DD-r²SCAN gives a silicon antisite on the carbon site (SiC) in β-SiC (net spin 1 μB at charge +1 and 0 μB at charge 0) (remark: the carrier changes its orbital on the way; such barriers missed their lab check, and real ones can be far lower) a classical capture barrier from the configuration-coordinate curves (electron capture at charge +1) of 1.60 eV, a Marcus capture barrier (electron capture at charge +1) of 2.34 eV and a Marcus capture barrier (hole capture at charge 0) of 0.01 eV. DD-r²SCAN predicts that a tungsten-for-titanium substitution (WTi) in rutile TiO₂ (net spin 1 μB at charge +1 and 2 μB at charge 0) (remark: depends on the cell's size; the host also self-traps holes; from an extrapolated curve; such barriers missed their lab check, and real ones can be far lower) has a classical capture barrier from the configuration-coordinate curves (hole capture at charge 0) of 1.51 eV and a Marcus capture barrier (hole capture at charge 0) of 1.70 eV. HSE06 hybrid DFT predicts that the copper interstitial next to a lanthanum-for-hafnium substitution (Cuᵢ–La_Hf) in monoclinic HfO₂ (net spin 1 μB at charge +1 and 0 μB at charge 0) (remark: one vibration describes it poorly; the host also self-traps holes; such barriers missed their lab check, and real ones can be far lower) has a classical capture barrier from the configuration-coordinate curves (hole capture at charge 0) of 0.22 eV and a Marcus capture barrier (hole capture at charge 0) of 0.16 eV. HSE06 hybrid DFT gives zinc at a substitutional site next to germanium at a substitutional site (ZnSi–GeSi) in diamond cubic Si in Fd3̄m (net spin 2 μB at charge 0 and 1 μB at charge -1) (remark: the spin is unsure; from an extrapolated curve; such barriers missed their lab check, and real ones can be far lower) a classical capture barrier from the configuration-coordinate curves (electron capture at charge 0) of 1.15 eV, a Marcus capture barrier (electron capture at charge 0) of 1.03 eV, a classical capture barrier from the configuration-coordinate curves (hole capture at charge -1) of 0.10 eV and a Marcus capture barrier (hole capture at charge -1) of 0.07 eV.